DFT results

With LAK, we obtain for Cd2GeSe4 (Ama2) (remark: doubtful: it includes the strain energy of another functional's geometry) an energy difference ΔE with respect to the I-42m ordered configuration of 112.4 meV/atom.

Calculations on As1 Cu3 Se4 (Pmm2, #25) with TM (remark: doubtful: it includes the strain energy of another functional's geometry) yield an energy difference ΔE with respect to the I-42m ordered configuration of 53.62 meV/atom.

With r²SCAN, we obtain for Cu2 Ge1 Hg1 Te4 (C2, #5) an energy difference ΔE with respect to the I-42m ordered configuration of 14.51 meV/atom.

Calculations on Al1 Cu1 Te4 Zn2 (C2, #5) with PBEsol yield an energy difference ΔE with respect to the I-42m ordered configuration of 1.200 meV/atom.

Calculations on Cu2TlAlSe4 (C2) with r²SCAN yield an energy difference ΔE with respect to the I-42m ordered configuration of 3.385 meV/atom.

Calculations on ordered Cd0.75Hg0.25Te (Pc, #7) with LDA (remark: doubtful: it includes the strain energy of another functional's geometry) yield an energy difference ΔE with respect to the I-42m ordered configuration of 0.067 meV/atom.

Calculations on Ag1 Fe2 Ga1 Te4 (Aem2, #39) with HSE06 (remark: not the ground state; doubtful: it includes the strain energy of another functional's geometry) yield an energy difference ΔE with respect to the I-42m ordered configuration of 10.62 meV/atom.

Calculations on Cu2 Ge1 Te4 Zn1 (C2, #5) with MACE-MPA-0 (machine-learned potential) yield an energy difference ΔE with respect to the I-42m ordered configuration of 1.499 meV/atom.